Computed values

| compound | symmetry | functional | result |
|---|---|---|---|
| Cs2ThNi6P6 | I4/mmm | r2SCAN | spin polarization P of the electric current (P < 0 for minority spin) 0.00 %; lowest intraband plasma frequency over all polarization directions 0.37 eV; largest principal value of the plasma frequency tensor 4.93 eV; resistivity–mean free path product 15.3 10⁻¹⁶ Ω m²; ρ × λ (best axis) 10.3 10⁻¹⁶ Ω m²; √⟨v_F²⟩ 4.83 10⁵ m/s |
| La2Rh3Ga9 | Cmcm | r2SCAN | spin polarization P of the electric current (P < 0 for minority spin) 0.00 %; lowest intraband plasma frequency over all polarization directions 2.27 eV; largest principal value of the plasma frequency tensor 3.27 eV; resistivity–mean free path product 25.5 10⁻¹⁶ Ω m²; ρ × λ (best axis) 20.8 10⁻¹⁶ Ω m²; ρλ figure of merit along the least favorable axis 40.4 10⁻¹⁶ Ω m² |
| CrB-type scandium monosilicide | - | r2SCAN | spin polarization P of the electric current (P < 0 for minority spin) 0.00 %; lowest intraband plasma frequency over all polarization directions 2.37 eV; largest principal value of the plasma frequency tensor 5.92 eV; resistivity–mean free path product 14.9 10⁻¹⁶ Ω m²; ρ × λ (best axis) 7.0 10⁻¹⁶ Ω m²; ρλ figure of merit along the least favorable axis 41.7 10⁻¹⁶ Ω m² |
| Sb2Te5 | R-3m | r2SCAN | spin polarization P of the electric current (P < 0 for minority spin) 0.00 %; lowest intraband plasma frequency over all polarization directions 7.12 eV; largest principal value of the plasma frequency tensor 10.19 eV; resistivity–mean free path product 8.6 10⁻¹⁶ Ω m²; ρ × λ (best axis) 6.0 10⁻¹⁶ Ω m²; ρλ figure of merit along the least favorable axis 10.9 10⁻¹⁶ Ω m² |
| HfCu | P4/nmm | r2SCAN+D4 | spin polarization P of the electric current (P < 0 for minority spin) 0.00 %; √⟨v_F²⟩ 5.20 10⁵ m/s; ħω_p,a 5.27 eV; plasma frequency ωp along b 5.27 eV; c-axis plasma frequency 3.86 eV; lowest intraband plasma frequency over all polarization directions 3.86 eV |
| diplatinum silicide (Pt2Si) | P-62m | r2SCAN | spin polarization P of the electric current (P < 0 for minority spin) 0.00 %; lowest intraband plasma frequency over all polarization directions 3.63 eV; largest principal value of the plasma frequency tensor 4.54 eV; resistivity–mean free path product 22.5 10⁻¹⁶ Ω m²; ρ × λ (best axis) 16.7 10⁻¹⁶ Ω m²; ρλ figure of merit along the least favorable axis 27.3 10⁻¹⁶ Ω m² |
| HgIn6Te4 | P-1 | r2SCAN+rVV10 | spin polarization P of the electric current (P < 0 for minority spin) 0.00 %; √⟨v_F²⟩ 7.17 10⁵ m/s; lowest intraband plasma frequency over all polarization directions 3.32 eV; resistivity–mean free path product 28.8 10⁻¹⁶ Ω m²; ρ × λ (best axis) 24.1 10⁻¹⁶ Ω m²; ρλ figure of merit along the least favorable axis 34.7 10⁻¹⁶ Ω m² |
| Pa3Tc2RuSn3 | P-62m | r2SCAN | spin polarization P of the electric current (P < 0 for minority spin) 0.00 %; lowest intraband plasma frequency over all polarization directions 1.85 eV; largest principal value of the plasma frequency tensor 2.18 eV; resistivity–mean free path product 27.7 10⁻¹⁶ Ω m²; ρ × λ (best axis) 24.3 10⁻¹⁶ Ω m²; ρλ figure of merit along the least favorable axis 29.8 10⁻¹⁶ Ω m² |
| TiNb | Cmmm | r2SCAN | spin polarization P of the electric current (P < 0 for minority spin) 14 %; lowest intraband plasma frequency over all polarization directions 6.10 eV; largest principal value of the plasma frequency tensor 6.73 eV; resistivity–mean free path product 6.0 10⁻¹⁶ Ω m²; ρ × λ (best axis) 5.7 10⁻¹⁶ Ω m²; ρλ figure of merit along the least favorable axis 6.4 10⁻¹⁶ Ω m² |
| SnGe2Te4 | R-3m | r2SCAN | spin polarization P of the electric current (P < 0 for minority spin) 0.00 %; lowest intraband plasma frequency over all polarization directions 3.71 eV; largest principal value of the plasma frequency tensor 3.86 eV; resistivity–mean free path product 19.6 10⁻¹⁶ Ω m²; ρ × λ (best axis) 19.5 10⁻¹⁶ Ω m²; ρλ figure of merit along the least favorable axis 19.7 10⁻¹⁶ Ω m² |
| Cu3AlTe4 | Pmn2_1 | r2SCAN | spin polarization P of the electric current (P < 0 for minority spin) 0.00 %; lowest intraband plasma frequency over all polarization directions 2.68 eV; largest principal value of the plasma frequency tensor 3.08 eV; resistivity–mean free path product 22.9 10⁻¹⁶ Ω m²; ρ × λ (best axis) 20.3 10⁻¹⁶ Ω m²; ρλ figure of merit along the least favorable axis 28.7 10⁻¹⁶ Ω m² |
| L12 TiZn3 | Pm-3m | r2SCAN | spin polarization P of the electric current (P < 0 for minority spin) 0.00 %; lowest intraband plasma frequency over all polarization directions 3.81 eV; largest principal value of the plasma frequency tensor 3.81 eV; resistivity–mean free path product 13.6 10⁻¹⁶ Ω m²; ρ × λ (best axis) 13.6 10⁻¹⁶ Ω m²; ρλ figure of merit along the least favorable axis 13.6 10⁻¹⁶ Ω m² |
| Au5Sb2 | R-3m | r2SCAN | spin polarization P of the electric current (P < 0 for minority spin) 0.00 %; lowest intraband plasma frequency over all polarization directions 6.10 eV; largest principal value of the plasma frequency tensor 7.31 eV; resistivity–mean free path product 11.1 10⁻¹⁶ Ω m²; ρ × λ (best axis) 10.1 10⁻¹⁶ Ω m²; ρλ figure of merit along the least favorable axis 13.9 10⁻¹⁶ Ω m² |
| CrB-type YSi | Cmcm | r2SCAN | spin polarization P of the electric current (P < 0 for minority spin) 0.00 %; lowest intraband plasma frequency over all polarization directions 2.09 eV; largest principal value of the plasma frequency tensor 5.63 eV; resistivity–mean free path product 17.7 10⁻¹⁶ Ω m²; ρ × λ (best axis) 8.2 10⁻¹⁶ Ω m²; ρλ figure of merit along the least favorable axis 57.3 10⁻¹⁶ Ω m² |
| PaRuGe | Pnma | r2SCAN | spin polarization P of the electric current (P < 0 for minority spin) 0.00 %; lowest intraband plasma frequency over all polarization directions 1.95 eV; largest principal value of the plasma frequency tensor 2.09 eV; resistivity–mean free path product 26.2 10⁻¹⁶ Ω m²; ρ × λ (best axis) 23.9 10⁻¹⁶ Ω m²; ρλ figure of merit along the least favorable axis 31.9 10⁻¹⁶ Ω m² |
| LiNd2Te8Se2 | P-4m2 | r2SCAN | spin polarization P of the electric current (P < 0 for minority spin) 0.00 %; lowest intraband plasma frequency over all polarization directions 0.39 eV; largest principal value of the plasma frequency tensor 8.62 eV; resistivity–mean free path product 14.7 10⁻¹⁶ Ω m²; ρ × λ (best axis) 9.8 10⁻¹⁶ Ω m²; √⟨v_F²⟩ 13.74 10⁵ m/s |